{"formula": "SiO₂ (amorphous, dried, strained and exposed Si, free OH: 1.4/nm²)", "case": "reacted MgCp2 (split into C5H5Mg (on O) and C5H5 (on Si)), adsorbed at a surface density of 0.69 × 10¹⁴ per cm²", "xc": "r2SCAN on r2SCAN+rVV10 geometries", "remark": "one small patch, and a learned potential made the glass; the surface is metastable, as it has a lower form; other products may be lower", "change in the vacuum energy level from the adsorbate-free to the adsorbate-covered surface [eV]": -0.44}
{"formula": "Si(100)-p(2×2) (clean, buckled dimers)", "case": "intact adsorbed trisilylamine, adsorbed at a surface density of 0.85 × 10¹⁴ per cm²", "xc": "r2SCAN on r2SCAN+rVV10 geometries", "remark": "at best metastable, as a reacted form is lower", "change in the vacuum energy level from the adsorbate-free to the adsorbate-covered surface [eV]": -0.93}